[DFT-PBEsol] SrLa3Ag2Zn2 [Cm]: DOS near E_F (about ±0.4 eV) = 0.952 states/eV per atom
[DFT-PBEsol] orthorhombic Ni2CuAl4 [Amm2], (010) facet, 5.5-Å-thick slab (remark: doubtful: the cells may differ in a second way, such as a distortion that only some of them made, so their differences needn't come from the stated change): DOS near E_F (about ±0.2 eV) = 0.464 states/eV per atom
[DFT-PBEsol] SrIrCoB2 [I-4m2], (100) surface, 5.6 Å film: DOS near E_F (about ±0.2 eV) = 0.573 states/eV per atom
[TPSS] monoclinic SiGe [C2], (100) facet, H-terminated 7.9 Å slab: computed lowest direct band-gap energy E_dir = 2.159 eV
[DFT-HSE06] wurtzite-stannite copper zinc silicon sulfide, point defect Pt(Zn), 1/4 substitution: computed widest gap in the density of states around E_F = 1.588 eV, computed HOMO-LUMO energy gap ΔE_HL = 0.580 eV [expt.: undoped Cu2ZnSiS4 (wurtz-stannite, Pmn21): band gap 3.1 eV (indirect, E parallel to c, extrapolated to 0 K)]
[DFT-PBEsol] fergusonite cerium niobate, (010) facet, 5.6-Å-thick slab: net spin moment = 0.17 μB/atom
[DFT-PBEsol] tetragonal YMn2Si2 [I4/mmm], point defect Ga(Si), x_Ga = 5.56% (remark: doubtful: differences from other cells or methods may come from unequal k-meshes, smearings or other settings): net spin magnetization integrated over the cell = 31.35 μ_B, highest spin magnetic moment among all atomic sites = 1.921 μ_B
[DFT-HSE06] triclinic Li6CuB4O10 [P1]: computed HOMO-LUMO energy gap ΔE_HL = 4.234 eV, highest spin magnetic moment among all atomic sites = 0.748 μ_B
[DFT-r2SCAN] orthorhombic Pd2B [Pnnm], (010) facet, 7.6-Å-thick slab: average nearest-neighbor distance ⟨d_NN⟩ = 2.082 Å, extent of the slab's atomic coordinates along the surface normal = 6.333 Å, minimum nearest-neighbour distance = 2.056 Å
[DFT-HSE06] tetragonal CoAl2 [P4/mmm], point defect Cd(Al), 1/16 substitution: substitution energy E_sub = 1.31 eV
[DFT-r2SCAN] orthorhombic hafnium oxide [Pmn21], (100) facet, 5.1-Å-thick slab: valence band maximum below the vacuum level = 5.30 eV
[r²SCAN-L] cubic WAl12 [Im-3], point defect Ti(Al), x_Ti = 2.08%: DOS near E_F (about ±0.4 eV) = 0.363 states/eV per atom
[DFT-PBEsol] FrCuO [Cmcm]: polycrystalline shear wave velocity = 1.022 km/s, Debye temperature derived from elastic moduli = 115.3 K
[DFT-HSE06] triclinic NbNi2Te2Se [P-1], neutral point defect Se(Nb), supercell size: 36 atoms: DOS near E_F (about ±0.4 eV) = 0.351 states/eV per atom
[DFT-HSE06] orthorhombic Li3BrI2 [Imm2], (010) facet, 13.1-Å-thick slab: valence band maximum below the vacuum level = 7.39 eV
[DFT-PBEsol] rhombohedral Cd3HgZn3S7 [R3m], neutral point defect V(Cd) (site 2 of 3), supercell size: 42 atoms (remark: doubtful: the moment doesn't fit the electron count, so bands are partly filled on this k-mesh): net spin magnetization integrated over the cell = 0.962 μ_B, highest spin magnetic moment among all atomic sites = 0.133 μ_B